Computed values

Task: estimate the r2SCAN result for Ag3Mg2SnS6 [C2/m].
Answer: distance between the nearest tin and sulfur atoms 2.56 Å, distance between the nearest silver and sulfur atoms 2.57 Å and distance between the nearest magnesium and sulfur atoms 2.59 Å

Q: What does r2SCAN give for monoclinic Pd6AuSn [No. 12]?
A: The distance between the nearest palladium and tin atoms is 2.77 Å, the distance between the nearest palladium and gold atoms is 2.78 Å and the smallest palladium–palladium separation d_min is 2.78 Å.

Q: What does r2SCAN give for orthorhombic LaCoCuAl5 [No. 44]?
A: The distance between the nearest cobalt and aluminum atoms is 2.26 Å, the distance between the nearest copper and aluminum atoms is 2.35 Å and the distance between the nearest lanthanum and copper atoms is 3.22 Å.

Q: What does r2SCAN give for hexagonal LaRhAs [No. 194]?
A: The distance between the nearest rhodium and arsenic atoms is 2.46 Å and the distance between the nearest lanthanum and rhodium atoms is 3.23 Å.

Task: estimate the r²SCAN+rVV10 result for monoclinic BaAs2P [No. 12].
Answer: smallest phosphorus–phosphorus separation d_min 2.21 Å, distance between the nearest arsenic and phosphorus atoms 2.31 Å and distance between the nearest barium and arsenic atoms 3.28 Å

Q: What does r2SCAN give for Mn2Pd8As [Immm]?
A: The distance between the nearest palladium and arsenic atoms is 2.38 Å, the distance between the nearest manganese and palladium atoms is 2.69 Å and the smallest palladium–palladium separation d_min is 2.71 Å.

Q: What does r²SCAN+rVV10 give for orthorhombic NaSr2BiS4 [No. 74]?
A: The distance between the nearest bismuth and sulfur atoms is 2.83 Å, the distance between the nearest sodium and sulfur atoms is 2.87 Å and the distance between the nearest strontium and sulfur atoms is 2.95 Å.

Q: What does r2SCAN give for trigonal Ca2Cu7In12 [No. 147]?
A: The distance between the nearest copper and indium atoms is 2.64 Å and the distance between the nearest calcium and copper atoms is 3.30 Å.

Q: What does r²SCAN+rVV10 give for monoclinic Ag3OsBr9 [No. 9]?
A: The distance between the nearest osmium and bromine atoms is 2.41 Å and the distance between the nearest silver and bromine atoms is 2.54 Å.

Task: estimate the r2SCAN result for orthorhombic Ti3Pd2Zn [No. 47].
Answer: distance between the nearest titanium and palladium atoms 2.78 Å and distance between the nearest titanium and zinc atoms 2.78 Å

Task: estimate the r2SCAN result for ZrCrCo [Amm2].
Answer: smallest chromium–chromium separation d_min 2.42 Å, smallest cobalt–cobalt separation d_min 2.44 Å, distance between the nearest chromium and cobalt atoms 2.52 Å, distance between the nearest zirconium and cobalt atoms 2.89 Å and distance between the nearest zirconium and chromium atoms 2.89 Å

Task: estimate the r2SCAN result for cubic HfRhPdIn [No. 216].
Answer: distance between the nearest hafnium and palladium atoms 2.81 Å and distance between the nearest rhodium and indium atoms 2.81 Å

Q: What does r²SCAN+rVV10 give for SrAg2IrCl8 [P2/m]?
A: The distance between the nearest iridium and chlorine atoms is 2.31 Å, the distance between the nearest silver and chlorine atoms is 2.62 Å and the distance between the nearest strontium and chlorine atoms is 2.88 Å.

Task: estimate the r2SCAN result for monoclinic Na3PmEr2S6 [No. 12].
Answer: distance between the nearest erbium and sulfur atoms 2.73 Å, distance between the nearest promethium and sulfur atoms 2.81 Å and distance between the nearest sodium and sulfur atoms 2.87 Å

Q: What does r²SCAN+rVV10 give for monoclinic Cu2Sb2S5 [No. 12]?
A: The distance between the nearest copper and sulfur atoms is 2.23 Å and the distance between the nearest antimony and sulfur atoms is 2.46 Å.

Task: estimate the r²SCAN+rVV10 result for Rb2PuO2Cl4 [C2/m].
Answer: distance between the nearest plutonium and oxygen atoms 1.74 Å, distance between the nearest plutonium and chlorine atoms 2.66 Å and distance between the nearest rubidium and oxygen atoms 3.28 Å